{"compound": "monoclinic SnGeS₃Se", "space_group": "C2/m, no. 12", "system": "As_S center (next to 1 Ge and 2 Sn), sublattice concentration 1/12", "method": "MACE-MPA-0 (machine-learned potential)", "substitution energy [eV]": 1.30}